Simulation summary

formula & symmetry & method & rigidity modulus [GPa] & Young's modulus of elasticity [GPa] \\
\hline
NaHgPO4 & Cmcm & r2SCAN meta-GGA & 36 & 93 \\
Sc6AsSe5 & C2/m & r2SCAN meta-GGA & 48 & 121 \\
Fe5Ga3 & Cmmm & r2SCAN meta-GGA & 51 & 138 \\
LiMgPtSb & F-43m & r²SCAN+rVV10 & 36 & 96 \\
Zr8C3O2 & C2/m & r2SCAN meta-GGA & 94 & 239 \\
σ-Ni2P2O7 & P21/c & r²SCAN+U & 73 & 186 \\
LaMgGa & P-62m & r2SCAN meta-GGA & 37 & 90 \\
β′-AgZn & Pm-3m & r2SCAN meta-GGA & 27 & 74 \\